DFT results

DFT-r2SCAN gives ordered Mg0.5Zn0.5S (Pna21) a calculated band gap of 3.5 eV.
DFT-r2SCAN predicts that MgBe2Te3 (Cmc21) has a bulk modulus of 51 GPa.
DFT-HSE06 gives gallium orthoarsenate (Pnma) a magnetic moment of 0.0 μB/atom.
DFT-HSE06 predicts that CuHgLi3S8SiSnZn (P1) has a calculated least direct gap of 2.14 eV and a calculated band gap with spin-orbit coupling of 2.14 eV.
DFT-r2SCAN gives interstitial He in M-Nb2O5 (I4/mmm) a binding energy of one added He atom of -0.06 eV, a volume that one added He atom takes up of 1.5 Å³ and a change of the cell's net moment with one He atom added of 0.00 μB.
DFT-HSE06 predicts that CdF7PmSr (P-1) (remark: 4f levels left out) has a calculated least direct gap of 6.13 eV and a calculated band gap with spin-orbit coupling of 5.99 eV.
DFT-r2SCAN gives vanadium diarsenide (I4/mcm) a magnetic moment of 0.0 μB/atom.
As measured, AlTi4N3 (P63/mmc) has a shear modulus of 127 GPa (polycrystal, less than 1 vol% TiN) and a Young's modulus of 310 GPa (polycrystal, under 1 vol% TiN). DFT-r2SCAN gives AlTi4N3 (P63/mmc) a shear modulus of 164 GPa and a Young's modulus of 391 GPa.